DFT results

1. Ca6GaSi2 (Immm): r²SCAN saturation magnetisation μ_0M_s 0.069 T, electron spin polarisation at ε_F 71 %